Simulation summary

According to HSE06, P substituting for C in MgLa2CoC [P4/mmm] (1 in 6) has a substitutional energy of -2.0 eV.

At the r2SCAN level, a trigonal GePbC(11-20) slab [P-3m1, trigonal] (3.9 Å slab) shows a nearest-neighbor distance averaged over all atoms of 1.977 Å, a separation of the film's two opposite outermost atomic planes of 2.030 Å and a minimum nearest-neighbour distance of 1.832 Å.